DFT results

[PBEsol] Cu2AuAl (F-43m): cell volume per atom = 13.6 Å^3/atom